According to CCSD(T)//PBE0-D3(BJ), the gas-phase reaction Ti(CH2SiMe3)Cl3 → TiCl3 + CH2SiMe3 has a bond dissociation enthalpy at 298 K of 245.8 kJ/mol.
According to ωB97M(2)//PBE0-D3(BJ), the gas-phase reaction BH2Br → BH2 + Br (remark: not checked against measurements) has a bond dissociation enthalpy at 298 K of 446.6 kJ/mol.
At the PBE0-D3(BJ) level, the gas-phase reaction GaH2(SMe) → GaH2 + SMe (remark: not checked against measurements) shows a bond dissociation enthalpy at 298 K of 339.9 kJ/mol and a reaction entropy at 298 K and 1 bar of 151 J/(mol K).
At the ωB97M-V//PBE0-D3(BJ) level, the gas-phase reaction BCl3(SMe2) → BCl3 + Me2S (remark: this method missed its lab check) shows a bond dissociation enthalpy at 298 K of 64.5 kJ/mol, a Gibbs energy of reaction at 298 K and 1 bar of 16 kJ/mol, a Gibbs energy of reaction at 500 K and 1 bar of -17 kJ/mol and a Gibbs energy of reaction at 700 K and 1 bar of -49 kJ/mol.
At the ωB97M-V//PBE0-D3(BJ) in PySCF level, the gas-phase reaction In(dmamp) → In + dmamp (dmamp: 1-dimethylamino-2-methyl-2-propoxo) (remark: not checked against measurements; spin-orbit coupling is treated only roughly) shows a bond dissociation enthalpy at 298 K of 365.1 kJ/mol.
According to ωB97M-V//PBE0-D3(BJ), the gas-phase reaction TaCl4(NEt2) → TaCl3(NEt2) + Cl has a bond dissociation enthalpy at 298 K of 358.9 kJ/mol, a Gibbs energy of reaction at 298 K and 1 bar of 315 kJ/mol, a Gibbs energy of reaction at 500 K and 1 bar of 285 kJ/mol and a Gibbs energy of reaction at 700 K and 1 bar of 255 kJ/mol.
At the ωB97M(2)//PBE0-D3(BJ) level, the gas-phase reaction SnMe3(iPr-amd) → SnMe3 + iPr-amd (iPr-amd: N,N'-diisopropylacetamidinato) (remark: not checked against measurements) shows a bond dissociation enthalpy at 298 K of 314.3 kJ/mol.
At the r²SCAN-D4//PBE0-D3(BJ) level, the gas-phase reaction Hf(NMe2)4(thf) → Hf(NMe2)4 + THF (thf: tetrahydrofuran) (remark: not checked against measurements) shows a bond dissociation enthalpy at 298 K of 47.2 kJ/mol.
According to r²SCAN-D4//PBE0-D3(BJ), the gas-phase reaction Hf(MeCp)2Me(OMe) → Hf(MeCp)2Me + OMe (remark: not checked against measurements) has a bond dissociation enthalpy at 298 K of 426.0 kJ/mol.
At the PBE0-D3(BJ) level, the gas-phase reaction MoF3(OH)2 → MoF3(OH) + OH (remark: not checked against measurements) shows a bond dissociation enthalpy at 298 K of 331.6 kJ/mol and a reaction entropy at 298 K and 1 bar of 175 J/(mol K).
At the r²SCAN-D4//PBE0-D3(BJ) level, the gas-phase reaction Si(OH)(OtBu)3 → Si(OtBu)3 + OH (remark: not checked against measurements) shows a bond dissociation enthalpy at 298 K of 549.8 kJ/mol.
According to PBE0-D3(BJ), the gas-phase reaction ZrCp2(NMe2)2 → ZrCp2(NMe2) + NMe2 (remark: not checked against measurements) has a bond dissociation enthalpy at 298 K of 270.2 kJ/mol and a reaction entropy at 298 K and 1 bar of 202 J/(mol K).
According to ωB97M-V//PBE0-D3(BJ), the gas-phase reaction V(NtBu)F3 → V(NtBu)F2 + F has a bond dissociation enthalpy at 298 K of 474.6 kJ/mol, a Gibbs energy of reaction at 298 K and 1 bar of 427 kJ/mol, a Gibbs energy of reaction at 500 K and 1 bar of 394 kJ/mol and a Gibbs energy of reaction at 700 K and 1 bar of 361 kJ/mol.
At the PBE0-D3(BJ) level, the gas-phase reaction Ge(iPr)4 → Ge(iPr)3 + iPr shows a bond dissociation enthalpy at 298 K of 283.1 kJ/mol and a reaction entropy at 298 K and 1 bar of 227 J/(mol K).
At the ωB97M(2)//PBE0-D3(BJ) level, the gas-phase reaction Ni(CO)3(PF3) → Ni(CO)2(PF3) + CO (remark: this method missed its lab check) shows a bond dissociation enthalpy at 298 K of 169.3 kJ/mol.
At the ωB97M(2)//PBE0-D3(BJ) level, the gas-phase reaction Co(MeCp)(C2H4)2 → Co(C2H4)2 + MeCp (remark: not checked against measurements; far from the other functionals) shows a bond dissociation enthalpy at 298 K of 409.8 kJ/mol.